{"formula": "V6O7F5", "sg": "C2", "xc": "WC", "remark": "doubtful: it includes the strain energy of another functional's geometry", "energy measured from that of the Amm2 ordering with an unlike-pair fraction of 62% [meV/atom]": -64.39}